Compound	Functional	Remark	Standard deviation across sites adjoining voids of the lowest barrier height ΔE‡ for one-step relocation of O2 (net charge 0) [eV]
interstitial O2 in a-InGaZnO with In:Ga:Zn = 1:2:1	HSE06 (relaxed in HSE06)	a learned potential made the glass; not checked against measurements; it may sooner change its charge at most sites; a lower hop is often missed; one hop doesn't show how mobile it is; the sites that gave a value needn't be typical	1.02